First-principles data

near-interfacial V_O in an amorphous Al₂O₃/In₃GaZn₂O₈ bilayer, both layers amorphous, distance to interface 2 = 4.2 Å, in a-Al₂O₃, Al coordination number 3
functional: HISS
remark: one site in one model; one charge is only metastable; not converged with the cell's size; an unsure charge correction; a lower structure may be missing; the same calculation in HSE06 missed its lab check
+2/+1 CTL referenced to the VBM of amorphous In₃GaZn₂O₈: 5.20 eV
+2/0 CTL referenced to the VBM of amorphous In₃GaZn₂O₈: 4.55 eV

H_i near the a-HfO₂/a-In₃GaZn₂O₈ interface, 6.3 Å inside a-In₃GaZn₂O₈ from interface 1, coordinated by 1 O (q = +1) or 2 In (q = -1)
functional: HSE06
remark: one site in one model; one charge is only metastable; this method missed its lab check
+1/0 CTL referenced to the VBM of amorphous In₃GaZn₂O₈: 5.17 eV
E_C − E_t (+1/0, a-In₃GaZn₂O₈): -2.90 eV
+1/0 CTL referenced to the VBM of amorphous HfO₂: 5.33 eV
E_C − E_t (+1/0, a-HfO₂): 0.23 eV